Calculated properties

Crystal & Case & Functional & Remark & IR intensity per cell with the field normal to the surface [km/mol] \\
\hline
α-cristobalite SiO2(101) with 4.9 single silanols per nm² & band of the bend of OH bonded to Si (mixed with the Si-O stretch of OH bonded to Si; motion of the slab's own bonds; 2 modes per cell) at the reacting site before the step O-HfI3* + H → O-HfI2* + HI (earlier: HfI4 binds at O-H and loses I as HI), 1.6 nm² cell & rev-vdW-DF2 & not checked against measurements; less sure, as it couples to atoms that were held & 77 \\